Calculated properties

Crystal & Symmetry & System & Functional & Remark & Result \\
\hline
w-AlN & - & Ti–Zr defect pair (TiAl–ZrAl), charge -1, spin 1/2, about Cs symmetry, nucleus: Al with 4 N at 1.80 to 1.91 Å, 3.19 Å from the atom with the most spin, mean of 2 alike & r²SCAN on HSE06 geometries & the ground state is unsure & quadrupole coupling constant CQ(²⁷Al) -4.64 MHz; ∫(ρ↑ − ρ↓) dV over the atom's Voronoi cell 0.006 electrons \\
Ir_i in amorphous AlN & - & 0 charge state, average over supercells & r²SCAN+rVV10 on r²SCAN geometries & not checked against measurements; a learned potential made the glass; a lower path may be missing & effective migration barrier over 10 Å, measured from the lowest site 3.79 eV \\
In₂O₃ (space group Ia-3) with 6.25% of the In atoms replaced by Bi (1.9×10²¹ cm⁻³) & - & periodic supercell, dopant charge state q = 0, site next to 6 O, undoped r2SCAN cell parameters, site point group -3, SOC not included & HSE06 on r²SCAN geometries & not checked against measurements; another form is close in energy, and other methods may prefer it & ratio of doped to pristine conduction band velocity where EF would lie with one electron per dopant, corrected for the array's zone folding 0.87; unfolded conduction band (CB) weight at the Fermi level for an electron density equal to the dopant density 81 %; Bi character of the CB (at EF for 1 e⁻ per dopant) 4.0 %; percentage contribution of the replaced atom to the undoped conduction band, at the level it would fill to if each dopant gave one electron 3.4 % \\
wurtzite ZnO with Ca on 25% of the cation sites & - & (0001) film at +2% biaxial strain, one quasi-random Zn36Ca12O48 cell & r²SCAN+rVV10 & not checked against measurements & longitudinal bulk acoustic wave velocity along the c axis, open circuit 5.85 km/s \\
amorphous InGaZnO₄ with a surface OH density of 6.9 nm⁻² & - & reaction O-ZnMe* + H2O → O-Zn(OH)* + CH4 (co-reactant's ligand exchange; following O-H* + ZnMe2 → O-ZnMe* + CH4; the grafted Zn is bonded to two O of the surface), lateral cell size 1.16 nm² & transition-state theory on rev-vdW-DF2//r²SCAN+rVV10 & r2SCAN+rVV10 missed its lab check on barriers; a lower path may exist; one patch of a glass that a learned potential made; the barrier may be largely the molecule's release from another site & log10 of the barrier-crossing rate in s⁻¹ per vacant site from the gas phase at 100 °C and 1 Torr -5.9; log10 of the barrier-crossing rate in s⁻¹ per vacant site from the gas phase at 200 °C and 1 Torr -4.5; log10 of the barrier-crossing rate in s⁻¹ per vacant site from the gas phase at 300 °C and 1 Torr -3.5; log10 of the barrier-crossing rate in s⁻¹ per vacant site from the gas phase at 400 °C and 1 Torr -2.8; log10 k for the surface reaction of the adsorbed reactant (k in s⁻¹, 100 °C) -5.5; log10 k for the surface reaction of the adsorbed reactant (k in s⁻¹, 200 °C) -1.8 \\
gas-phase dissociation Cu(acac)(NMe3) → Cu(acac) + NMe3 & - & acac: acetylacetonato & B2GP-PLYP-D3(BJ)//ωB97X-D3(BJ) & not checked against measurements & dissociation energy at 0 K 1.39 eV \\
NbF₂Cl₂ + F⁻ channel of DEA to gaseous NbF₃Cl₂ & - & - & CCSD(T)//ωB97X-D3(BJ) & not checked against measurements & thermochemical onset at 0 K 1.56 eV \\
rutile GeO₂ & P4₂/mnm & Cr substituting for Ge (CrGe), charge +1, spin 1/2, about D2h symmetry, nucleus: Cr with 6 O at 1.84 to 1.88 Å, part of the defect and with the most spin & HSE06 & transition-metal guests' couplings missed their lab check; the orbital term is left out, and may be large & ⁵³Cr principal hyperfine coupling constant (smallest in magnitude) -0.24 MHz; ⁵³Cr A-tensor principal component of second-largest magnitude 9.95 MHz; strongest principal component of the chromium-53 hyperfine interaction 79.5 MHz; core spin-polarisation contribution to the ⁵³Cr Fermi contact term 75.2 MHz \\